First-principles data

Within r2SCAN+rVV10, double-layer Cu₂WS₄ (remark: this method failed a lab check: work of separation) is found to have a work of separation of 0.286 J m-2. Within a dielectric-dependent hybrid with spin–orbit coupling, the BaSnO₃/LaLuO₃ interface on BaSnO₃(001) is found to have an E_v(first layer) - E_v(second layer) of -0.879 eV, a theoretical E_g(first layer) of 3.031 eV and a theoretical E_g(second layer) of 6.608 eV. the AlAs₀.₃₇₅Sb₀.₆₂₅/AlSb interface on GaSb(110) was studied in HSE06 with spin–orbit coupling, where its E_c(second layer) - E_c(first layer) equals 0.154 eV, its E_v(first layer) - E_v(second layer) equals -0.167 eV, its theoretical E_g(first layer) equals 1.447 eV and its theoretical E_g(second layer) equals 1.433 eV. Within r2SCAN+rVV10, Fddd TiSi2(111) on R-3 CaPdF6(01-12) is found to have a shortest distance across the interface of 1.60 Å and an interface dipole Δ of -2.51 eV. Within r2SCAN+rVV10, LuPd (100)/CrO₂ (100) is found to have a work of separation of 5.86 J m-2, a shortest distance across the interface of 2.04 Å and a contact potential difference Φ(film) − Φ(substrate) of -2.64 eV. Fm-3m PrH2(111) on Cmcm AgCuS(100) was studied in r2SCAN+rVV10, where its shortest distance across the interface equals 1.72 Å and its interface dipole Δ equals -1.93 eV. Within r2SCAN+rVV10 with HSE06 band edges, the NbGe₂ (101̄0)/Sc₂Te₃ (001) contact (remark: this method failed a lab check: a barrier's change between two metals on one substrate) is found to have a barrier height Φ_Bn of 0.17 eV and a barrier height Φ_Bp of 0.15 eV. Within HSE06 with spin–orbit coupling, the InSb/In₀.₉₃₇₅Ga₀.₀₆₂₅As₀.₁₂₅Sb₀.₈₇₅ interface on InAs₀.₁₂₅Sb₀.₈₇₅(001) (remark: a layer has next to no gap) is found to have an E_c(second layer) - E_c(first layer) of -0.192 eV, an E_v(first layer) - E_v(second layer) of 0.052 eV, a theoretical E_g(first layer) of 0.104 eV and a theoretical E_g(second layer) of -0.036 eV. Within r2SCAN+rVV10, TiN(001) on Ti5Si3(10−10) (Mn5Si3 structure) is found to have a work of separation of 1.99 J m-2, a work of adhesion W_ad (at most 2γ_metal) of 1.99 J m-2, an equilibrium contact angle of 83 ° and a film–substrate separation of 2.29 Å. Within r2SCAN+rVV10, Nb (110)/BaTe₃ (100) is found to have a shortest distance across the interface of 2.73 Å and an interface dipole Δ of -0.69 eV. Within dielectric-dependent PBE0, the interface between a-Lu₂Si₂O₇ and GaN (remark: a learned potential made the glass) is found to have a theoretical insulator bandgap E_g of 7.419 eV. Cu₂ZnSiTe₄ (001)/CaTe (100) was studied in r2SCAN+rVV10, where its work of separation equals 0.52 J m-2, its shortest distance across the interface equals 2.53 Å and its interface dipole Δ equals 0.76 eV. the interface between a-B₀.₆Ge₀.₄O₁.₇ and GaN was studied in dielectric-dependent PBE0 (remark: a learned potential made the glass), where its theoretical insulator bandgap E_g equals 8.541 eV. Within DFT (r2SCAN), the Ge/Si₀.₂₅Ge₀.₇₅(001) heterojunction with O incorporated interstitially at the interface (sheet concentration of 1.59×10¹⁴ atoms/cm²) (remark: the alloy is an ordered stand-in) is found to have an interfacial segregation energy relative to bulk Si₀.₂₅Ge₀.₇₅ of 0.02 eV, a segregation energy relative to bulk germanium of -1.79 eV, a dopant energy in bulk Ge relative to bulk Si₀.₂₅Ge₀.₇₅ of 1.81 eV and a change in the band offsets of Ge relative to Si₀.₂₅Ge₀.₇₅ of -0.05 eV. In (001)/Ni₂Si (001) was studied in r2SCAN+rVV10, where its work of separation equals 2.40 J m-2, its shortest distance across the interface equals 2.53 Å and its contact potential difference Φ(film) − Φ(substrate) equals -0.65 eV. the Lu/4H-SiC (0001) interface was studied in r2SCAN with HSE06 band edges (remark: this method failed its lab check), where its barrier height Φ_Bn equals 1.34 eV and its barrier height Φ_Bp equals 1.80 eV.